First-principles data

With HSE06, we obtain for Ce2 Rb2 S6 Sc1 in C2/m, #12 a sizes of the largest moments within atomic spheres (Ce) of 0.99 μB.
With HSE06, we obtain for CeAcPa2O8 in I-4m2 a sizes of the largest moments within atomic spheres (Ce) of 0.94 μB.
With HSE06, we obtain for Cl6 K2 Rh1 in Fm-3m, #225 a sizes of the largest moments within atomic spheres (Rh) of 0.73 μB.
Calculations on Ba2 Ca1 O6 Ta1 in C2/m, #12 with HSE06 yield a sizes of the largest moments within atomic spheres (O) of 0.23 μB.
With HSE06, we obtain for Rb2NaCdF6 in Fm-3m a sizes of the largest moments within atomic spheres (Cd) of 0.22 μB and a sizes of the largest moments within atomic spheres (F) of 0.14 μB.
Calculations on As1 Mg1 Mn1 O6 in P-31c, #163 with HSE06 yield a sizes of the largest moments within atomic spheres (Mn) of 2.69 μB and a sizes of the largest moments within atomic spheres (O) of 0.36 μB.
Calculations on Cl8 Fe2 Sn1 Tl1 in P1, #1 with HSE06 yield a sizes of the largest moments within atomic spheres (Fe) of 3.91 μB and a sizes of the largest moments within atomic spheres (Cl) of 0.16 μB.
With HSE06, we obtain for CdPtSbO6 in P-31c a sizes of the largest moments within atomic spheres (Pt) of 0.36 μB and a sizes of the largest moments within atomic spheres (O) of 0.21 μB.
Calculations on Ca3 O6 Ta1 in C2/m, #12 with HSE06 yield a sizes of the largest moments within atomic spheres (O) of 0.50 μB.
With HSE06, we obtain for NaSrFe2Cl8 in C2/m a sizes of the largest moments within atomic spheres (Fe) of 4.07 μB and a sizes of the largest moments within atomic spheres (Cl) of 0.21 μB.
With HSE06, we obtain for Ba2LaHfO6 in C2/m a sizes of the largest moments within atomic spheres (O) of 0.45 μB.
With HSE06, we obtain for BiRhSbO6 in P-31c a sizes of the largest moments within atomic spheres (Rh) of 0.61 μB.
Calculations on Cd1 Co1 O6 Te1 in P-31c, #163 with HSE06 yield a sizes of the largest moments within atomic spheres (Co) of 1.02 μB.
Calculations on F9 Ga1 Li2 Rb3 in P-3m1, #164 with HSE06 yield a sizes of the largest moments within atomic spheres (F) of 0.34 μB.
Calculations on Cu2 Li3 O6 Pt1 in C2/m, #12 with HSE06 yield a sizes of the largest moments within atomic spheres (Cu) of 1.00 μB and a sizes of the largest moments within atomic spheres (O) of 0.24 μB.
Calculations on Cs2 F6 In1 in P63mc, #186 with HSE06 yield a sizes of the largest moments within atomic spheres (F) of 0.20 μB.
Calculations on Cl8 Co2 Fr3 in R-3m, #166 with HSE06 yield a sizes of the largest moments within atomic spheres (Co) of 3.00 μB and a sizes of the largest moments within atomic spheres (Cl) of 0.18 μB.
Calculations on Ce3 Mg1 Rb3 Se8 in R-3m, #166 with HSE06 yield a sizes of the largest moments within atomic spheres (Ce) of 1.00 μB.
With HSE06, we obtain for SrPtAsO6 in P312 a sizes of the largest moments within atomic spheres (Pt) of 0.37 μB and a sizes of the largest moments within atomic spheres (O) of 0.18 μB.
With HSE06, we obtain for Ba2 Bi1 F8 in Imm2, #44 a sizes of the largest moments within atomic spheres (Bi) of 0.14 μB and a sizes of the largest moments within atomic spheres (F) of 0.13 μB.
With HSE06, we obtain for Ba1 Cl8 Fe2 Tl1 in C2/m, #12 a sizes of the largest moments within atomic spheres (Fe) of 4.06 μB and a sizes of the largest moments within atomic spheres (Cl) of 0.20 μB.
Calculations on Ti4SnSe8 in R-3m with HSE06 yield a sizes of the largest moments within atomic spheres (Ti) of 0.86 μB.
With HSE06, we obtain for Ac1 Ag2 Cs3 F9 in P-3m1, #164 a sizes of the largest moments within atomic spheres (Ag) of 0.34 μB and a sizes of the largest moments within atomic spheres (F) of 0.18 μB.
With HSE06, we obtain for KCe2InBr8 in P2/m a sizes of the largest moments within atomic spheres (Ce) of 0.99 μB.
Calculations on Cs4 O5 Pa1 in I4, #79 with HSE06 yield a sizes of the largest moments within atomic spheres (O) of 0.32 μB.
Calculations on Cl8 Fe2 K1 Ni1 in C2/m, #12 with HSE06 yield a sizes of the largest moments within atomic spheres (Fe) of 4.05 μB, a sizes of the largest moments within atomic spheres (Ni) of 1.66 μB and a sizes of the largest moments within atomic spheres (Cl) of 0.19 μB.
With HSE06, we obtain for Na3HgF6 in R3 a sizes of the largest moments within atomic spheres (Hg) of 0.34 μB and a sizes of the largest moments within atomic spheres (F) of 0.13 μB.
Calculations on RbPa2S5 in Immm with HSE06 yield a sizes of the largest moments within atomic spheres (Pa) of 0.91 μB.
With HSE06, we obtain for Au1 I4 Ni1 in C2/m, #12 a sizes of the largest moments within atomic spheres (Ni) of 1.56 μB, a sizes of the largest moments within atomic spheres (Au) of 0.29 μB and a sizes of the largest moments within atomic spheres (I) of 0.25 μB.
With HSE06, we obtain for Ag1 Br6 Cr1 K1 in P312, #149 a sizes of the largest moments within atomic spheres (Cr) of 3.02 μB, a sizes of the largest moments within atomic spheres (Ag) of 0.29 μB and a sizes of the largest moments within atomic spheres (Br) of 0.18 μB.
With HSE06, we obtain for Mn4 O12 Sr3 in P-3m1, #164 a sizes of the largest moments within atomic spheres (Mn) of 2.69 μB and a sizes of the largest moments within atomic spheres (O) of 0.66 μB.
With HSE06, we obtain for Co(CO3)(O2) in P1 a sizes of the largest moments within atomic spheres (Co) of 2.56 μB and a sizes of the largest moments within atomic spheres (O) of 0.60 μB.